Q: What does r²SCAN give for antisite Si on the C sublattice adjacent to antisite Si on the C sublattice in 4H-silicon carbide (P63mc) (4H polytype, charge 0, Cs symmetry, atom: the defect's Si, with 4 Si as neighbours)?
A: The maximum eigenvalue of the atom's 3×3 on-site Hessian block (all other atoms frozen) is 29.9 eV/Å², the self-force constant along the middle principal axis with the rest of the lattice frozen is 27.8 eV/Å² and the self-force constant along the softest principal axis with the rest of the lattice frozen is 24.2 eV/Å².

Task: estimate the r²SCAN+rVV10 result for a C atom (in C9H21O3Ti; bonded to 3 H and C; one of 6 alike) of the adsorbed product of the step O-H* + Ti(OiPr)4 → O-Ti(OiPr)3* + iPrOH on hydroxylated (001) face of monoclinic-phase HfO2 bearing 7.6 bridging OH groups per square nanometer (coverage 0.95 per nm²) (remark: the product may have lower forms).
Answer: internuclear distance of the carbon-hydrogen bond 1.09 Å, bonded C–C distance 1.52 Å and height above the topmost non-hydrogen atom of the adsorbate-free surface 2.5 Å

Task: estimate the r²SCAN on r²SCAN+rVV10 geometries result for the reaction Si-O + H2 → Si-H + H-O of one molecule with one Si-O bond in B-doped silica glass with B/Si = 4/15 (simulated as Si30B8O72) (at one 1.63 Å bond picked for a low transition state and for a low product, with the attacked Si bonded to 4 O, and the leaving O to 1 B and 1 Si at an angle of 137° to the bond) (remark: the same calculation in r2SCAN+rVV10 missed its lab check on reaction energies; the glass is a bond-switching model).
Answer: Δ_rE relative to the infinitely separated molecule and glass, negative if exoergic 0.59 eV

Q: What does harmonic transition-state theory on optB88-vdW//rev-vdW-DF2 give for the reaction CH2C(CH2)NH* → CH2C(CH2)N* + H* on Ni/Si-terminated NiSi(010) (axes b < a < c) (remark: the same calculation in rev-vdW-DF2 missed its lab check on barriers)?
A: The 200 °C forward rate constant, log10(k/s⁻¹) is 2.4, the 300 °C forward rate constant, log10(k/s⁻¹) is 4.3, the 400 °C forward rate constant, log10(k/s⁻¹) is 5.6 and the log10 of the reverse rate constant in s⁻¹ at 300 °C, per site at unit coverages is 3.5.

Task: estimate the r²SCAN with semicore states result for an In atom (bonded to 6 O at 2.07 to 2.47 Å) in amorphous indium gallium oxide with an atomic In:Ga ratio of 2:1 (defect-free, quenched sample 7) (remark: such values missed their lab check, which had only other elements; a learned potential made the glass; the sign means little, as η is near 1).
Answer: nuclear quadrupole interaction constant C_Q(¹¹⁵In) 266 MHz

Task: estimate the rev-vdW-DF2 result for an ordered monolayer of the carboxylic acid C12H24O3 (R-COOH → RCOO* + H*, R = 11-hydroxyundecyl, H* on a surface anion) on pristine (10-10) surface of wurtzite ZnO (4.47 molecules per nm², 3 per cell) (remark: not checked against measurements).
Answer: SAM formation energy per molecule vs the unfunctionalized surface and gas-phase precursor (negative if exothermic) -2.90 eV and monolayer formation energy per unit area from the uncoated surface and the gas (negative if favourable) -13.0 eV/nm²

Q: What does r²SCAN+rVV10 on rescaled r²SCAN geometries give for interstitial N in TiB2 (titanium diboride) (P6/mmm) (another low site, N next to 2 B, 1.10 Å from the nearest ideal B site) (remark: not checked against measurements)?
A: The E − E_min, E_min being r2SCAN's most stable N site (2 B neighbours, host B off its ideal sites), without zero-point correction is 0.08 eV.

Task: estimate the HSE06-D3(BJ)//r²SCAN+rVV10 with a CCSD(T) cluster correction result for the etch step (*O)3SiF + HCl(g) + H2O(g) → (*O)2SiClF + *OH + H2O(g) (HCl breaking the Si-O back bond, with H2O as the proton's relay) on hydroxylated (101) face of α-cristobalite (SiO2) bearing 4.9 Q³ silanols per nm² (1.63 nm² cell) (remark: r2SCAN+rVV10 missed its lab check on barriers; a better way to the gas may need less; a higher saddle may lie on the way; a proton is already shared or passed in the adsorbed state).
Answer: ΔE_overall (maximum of later-state minus earlier-state energy, incl. desorption) 2.05 eV

Q: What does ωB97M(2) with measured sublimation enthalpies give for the reaction Ir(EtCp)(chd)(g) → Ir(s) + cyclo[C(CHCH3)CHCHCHCH](g) + C6H6(g) + 3/2 H2(g) (chd: 1,3-cyclohexadiene) (remark: the same calculation in ωB97M-V missed its lab check)?
A: The enthalpy change of the reaction at 298 K is 1.60 eV.

Task: estimate the PBE0-D3(BJ)//ωB97X-D3(BJ) result for the gas-phase abstraction MoCp2Cl2 + CH3 → MoCp2Cl + CH3Cl (remark: the same calculation in ωB97M-V missed its lab check on activation energies).
Answer: activation enthalpy ΔH‡ at 298 K for the doublet pathway from isolated reactants 30.1 kJ/mol

Task: estimate the CCSD(T)//ωB97X-D3(BJ) result for the homogeneous gas-phase protolytic reaction between SiHCl3 and HBr producing SiBrCl3 and H2.
Answer: molar reaction enthalpy Δ_rH at T = 298 K -66.4 kJ/mol

Task: estimate the LDA result for an anatase cell of 16 TiO2 units with lanthanum replacing 1 of the titanium atoms and 1 Li in the interstices (lowest arrangement found, stress-free) (remark: the same calculation in r2SCAN+rVV10 missed its lab check; the rutile cell is partly reconstructed; the rutile cell can't hold a distortion that may lower it; these methods wrongly put other TiO2 phases below rutile).
Answer: ΔE vs. rutile -44.9 meV per formula unit

Task: estimate the r²SCAN result for a vacancy of O next to interstitial H in wurtzite BeO (P63mc) (charge -3, C1 symmetry, local vibrational mode: the 2nd highest of 3, mainly a stretch of Be-H) (remark: less sure, as it changed much in a smaller cell).
Answer: harmonic frequency shift on replacing the defect's hydrogen with deuterium -470.6 cm⁻¹ and ν(H)/ν(D) (harmonic, H → D at the defect) 1.376

Task: estimate the RPBE-D3//r²SCAN+rVV10 result for ZrCp(NMe2)3 adsorbed on GaN(0001), with OH on three in four of the top Ga atoms and H2O on the rest (coverage 0.95 per nm², intact) (remark: not checked against measurements; the slab has an unscreened polarization field; the surface is metastable, as it has a lower form).
Answer: E_ad (negative values indicate attraction to the surface) -0.77 eV

Q: What does HSE06 on r²SCAN geometries give for an O atom (bonded to 3 Ga; 3.91 Å from the defect) at an O vacancy (charge +2; the missing O was bonded to 1 In and 2 Ga; nearest metals In at 1.8 Å, Ga at 2.2 Å, Ga at 2.5 Å, In at 3.2 Å and Ga at 3.5 Å) in amorphous InGaZnO_x (In/Ga/Zn molar ratio 1/4/1) (remark: such values missed their lab check; a learned potential made the glass; includes a lasting rearrangement of the glass)?
A: The electric quadrupole coupling constant C_Q of the O-17 nucleus is 4.96 MHz.

Task: estimate the r²SCAN result for an O atom (bonded to 2 In and 1 Zn; 3.93 Å from the defect) at an O vacancy with one H 2.3 Å away (charge -1; as H on metal; the missing O was bonded to 1 In and 3 Zn; the metals nearest to the vacant site are In at 1.5 Å, Zn at 1.7 Å, Zn at 1.9 Å, Zn at 2.4 Å and Zn at 3.4 Å) in amorphous indium zinc oxide with an atomic In:Zn ratio of 1:1 (remark: not checked against measurements; a learned potential made the glass; it may ionize in a larger cell; metals trap two of the electrons, and in HSE06 such forms are almost never as stable as charge +1; without the cell's charged background, about 0.2 eV higher per unit of positive charge; with the core hole its sign may differ).
Answer: initial-state chemical shift of the O 1s binding energy from its mean in the defect-free film -0.38 eV and initial-state ΔBE(O 1s) vs. the same atom without the defect 0.15 eV

Q: What does rev-vdW-DF2 give for an ordered monolayer of the phosphonic acid C11H23O3P (R-PO(OH)2 → RPO3H* + H*, R = undec-10-enyl, H* on a surface anion) on clean monoclinic WO3(001) (3.69 molecules per nm², 2 per cell) (remark: this kind of calculation missed its lab check; protons moved, so the layer isn't quite the equation's product)?
A: The adlayer thickness from the outermost atom of the uncoated surface to that of the adsorbates, disregarding hydrogen is 10.7 Å.

Task: estimate the r²SCAN-D4/SMD//B3LYP-D4 result for the aqueous cleavage of the Si-N bond of Si(OH)3-NHSiH3 (a cluster model of silicon nitride) by water (no further explicit waters, etchant at 1 mol/L, direct path with no adduct) (remark: this method missed its lab check).
Answer: G(reactant complex) − G(separated reactants) at 25 °C 5.9 kJ/mol, Gibbs free energy of the transition state (Si–O formation, Si–N cleavage) relative to the separated reactants at 25 °C 121.1 kJ/mol and ΔG_PC relative to isolated reactants (T = 25 °C) -26.9 kJ/mol

Q: What does r²SCAN+rVV10 give for an adsorbed Sn monomer at a type-B step (triangular microfacet) on Pt(111) (remark: this method missed its lab check on barriers; the slab's magnetism may be an artefact)?
A: The activation energy for adatom hopping on the upper terrace is 0.224 eV, the edge-diffusion activation barrier at the lower step edge (hop mechanism) is 0.387 eV, the step-edge crossing barrier for a downward hop, referenced to the adatom at the upper edge is 0.463 eV, the ΔE_ES for the hopping mechanism, E_TS(descent) − E_TS(terrace) is 0.359 eV, the downhill exchange barrier at the step, from the upper edge is 0.703 eV and the additional step-edge barrier for exchange descent, taken as descent saddle energy minus terrace saddle energy is 0.598 eV.

Task: estimate the ωB97X-D3(BJ) result for the prereaction complex for the insertion ReCl5(g) + SiF2(g) → Re(SiClF2)Cl4(g) (triplet).
Answer: distance between the Re and Cl atoms whose bond is broken in the reaction 2.34 Å, Re-Cl Mayer bond order (bond broken by the reaction) 0.86, Re-Si internuclear distance for the bond formed in going from reactants to products 4.15 Å, Mayer bond order of the Re–Si bond formed in the reaction 0.00, Si-Cl internuclear distance for the bond formed in going from reactants to products 2.84 Å and Mayer bond order of the Si–Cl bond formed in the reaction 0.20

Task: estimate the ωB97M-V//ωB97X-D3(BJ) result for the homogeneous gas-phase protolytic reaction between RuF5 and HI producing RuF4I and HF (remark: this method missed its lab check on transition metals' reaction enthalpies).
Answer: molar reaction enthalpy Δ_rH at T = 298 K -111.9 kJ/mol, Gibbs free energy of reaction at 100 °C and 1 bar -110.3 kJ/mol, Gibbs free energy of reaction at 200 °C and 1 bar -109.9 kJ/mol, Gibbs free energy of reaction at 300 °C and 1 bar -109.4 kJ/mol and Gibbs free energy of reaction at 400 °C and 1 bar -109.0 kJ/mol

Task: estimate the rev-vdW-DF2 result for the reaction AlH(CH3)2* → Al(CH3)2* + H* on Al-terminated θ-CuAl2(001) precovered with 1.1 iPr-amd per nm² (1.83 nm² cell, iPr-amd: N,N'-diisopropylacetamidinate) (remark: this method puts whole depositions too far uphill).
Answer: surface reaction energy ΔE, each adsorbate in its own cell 0.33 eV

Q: What does PBEsol give for planar-constrained hexagonal h-ZnO with 8.33% of the cations replaced by Co (stress-free, one quasi-random Zn44Co4O48 cell) (remark: the same calculation in HSE06 missed its lab check; a structure has almost no gap, so the k-mesh may be too coarse)?
A: The calculated band-gap energy (counting any defect levels) is 0.0 eV.

Task: estimate the ωB97X-D3(BJ) result for the Ni(CH2CHCH2)2 + PH3 → Ni(CH2CHCH2)(PH2) + CH3CHCH2 protolysis transition state in the gas phase (singlet path).
Answer: unsigned imaginary frequency ν_i 1082 cm⁻¹, bond length d_Ni–H of the additional bond between the two reacting species 1.56 Å, Mayer bond order of the extra nickel–hydrogen bond connecting the two reactant fragments 0.32 and sum of Hirshfeld atomic charges Σq over the fragment from reactant 1 0.09 e

Q: What does r²SCAN+rVV10 give for the reaction Si3H8(g) → SiH(SiH3)2* + H* (dissociative adsorption; SiH(SiH3)2 goes to the Ge rest atom and H to the Ge adatom) at an adatom and the nearest rest atom (bare Ge and bare Ge) on clean (111) surface of germanium in its 2×2 adatom reconstruction (1.66 nm² cell) (remark: this method missed its lab check on barriers)?
A: The activation barrier relative to the adsorbed state is 0.74 eV, the E_TS relative to separated reactants is 0.28 eV, the backward reaction barrier is 0.68 eV and the max(E_j − E_i) over all states i and later states j of the reaction path is 0.74 eV.

Task: estimate the HSE06 result for a Bi-on-Se substitution in GeAsSe (Pnna) (remark: not checked against measurements).
Answer: q_max (stable charge states) 1 e and lower limit of the stable charge states -1 e

Q: What does PBE0-D3(BJ)//ωB97X-D3(BJ) give for the gas-phase dissociative ionization e⁻ + Te(NEtMe)2 → Te(NEtMe) + NEtMe⁺ (rearranged) + 2 e⁻ (remark: not checked against measurements)?
A: The thermodynamic energy threshold E_thr at 0 K is 6.90 eV.

Task: estimate the r²SCAN ΔSCF on r²SCAN+rVV10 geometries result for a surface Zn atom (bonded to 4 O; 2.6 Å below the adsorbate-free surface's top heavy atom) beside intact adsorbed (3-dimethylaminopropyl)dimethylindium on amorphous InGaZnO4 surface at a coverage of 6.9 OH per nm² (coverage 0.86 per nm²) (remark: its lab check passed, but had no case like this; one small patch, and a learned potential made the glass; the surface is metastable, as it has a lower form; partly dissociated, with a bond stretched by over 18%; a bond of the surface opens).
Answer: Zn 2p3/2 binding energy shift relative to the substrate peak -0.07 eV, Zn 2p3/2 BE shift from the substrate line (initial-state part only) -0.18 eV and final-state contribution to the Zn 2p3/2 core-level shift relative to the substrate peak 0.11 eV

Task: estimate the r²SCAN on HSE06 geometries result for a Ge-on-Al substitution adjacent to interstitial H in 2H-aluminum nitride (charge -1, spin 1/2, about Cs symmetry) (remark: this charge is never the stable one).
Answer: summed spin population Σρ(Al) 0.10 electrons, summed spin population Σρ(Ge) 0.30 electrons, summed spin population Σρ(H) 0.01 electrons and summed spin population Σρ(N) 0.60 electrons

Task: estimate the binary-encounter-Bethe (BEB) theory on G0W0 levels//ωB97X-D3(BJ) result for gaseous Ge(OMe)2 (name: dimethoxogermanium) (remark: not checked against measurements).
Answer: Maxwellian-averaged ionization rate coefficient at an electron temperature of 2 eV 3e-16 m³/s, Maxwellian-averaged ionization rate coefficient at an electron temperature of 3 eV 2.5e-15 m³/s, Maxwellian-averaged ionization rate coefficient at an electron temperature of 5 eV 1.7e-14 m³/s and Maxwellian-averaged ionization rate coefficient at an electron temperature of 10 eV 8.8e-14 m³/s

Q: What does r²SCAN+rVV10 give for Gd:HfO2 in the non-polar Pbcn phase, with Gd on 6.25% of cation sites and compensating V_O on 1.56% of O sites (clamped to the polar phase's (001) plane at -3% biaxial strain, in its own lowest orientation, one quasi-random Hf30Gd2O63 cell)?
A: The average Bader charge of Gd is 2.21 e, the average Bader charge of Hf is 2.72 e and the average Bader charge of O is -1.37 e.

Task: estimate the PBEsol result for the band of the antisymmetric Ti-N stretch of N bonded to Mo and three Ti (mixed with the antisymmetric Ti-N stretch of NH bonded to three Ti; Mo-Cl stretch of Cl bonded to Mo; one mode per cell) at the reacting site after the step N-H* + MoO2Cl2 → N-MoO2Cl* + HCl on TiN(111), with a full layer of NH in the places of the next N (0.9 nm² cell) (remark: not checked against measurements; an idealized termination; the product may have lower forms; less sure, as it couples to atoms that were held).
Answer: infrared intensity per cell for polarization perpendicular to the surface 7.5 km/mol